## rutile tin(IV) oxide
DFT (r2SCAN) results
on-site force constant of Sn along the softest direction: 20.3 eV/Å²
on-site force constant of Sn along the intermediate principal axis: 25.1 eV/Å²
maximum principal value of the onsite force-constant tensor Φii of the tin atom: 33.6 eV/Å²

## alpha-aluminum(III) oxide, tin at the aluminum position (SnAl), charge state -1
DFT (r2SCAN) results
on-site force constant of Sn along the softest direction: 11.5 eV/Å²
on-site force constant of Sn along the intermediate principal axis: 20.8 eV/Å²
maximum principal value of the onsite force-constant tensor Φii of the tin atom: 20.8 eV/Å²

## wurtzite gallium mononitride, tin at the gallium position (SnGa), charge state +1
DFT (PBEsol) results
on-site force constant of Sn along the softest direction: 23.3 eV/Å²
on-site force constant of Sn along the intermediate principal axis: 25.0 eV/Å²
maximum principal value of the onsite force-constant tensor Φii of the tin atom: 25.0 eV/Å²

## zinc-blende aluminium arsenide, tin at the aluminum position (SnAl), charge state +1
DFT (PBEsol) results
isotropic on-site force constant of Sn: 10.6 eV/Å²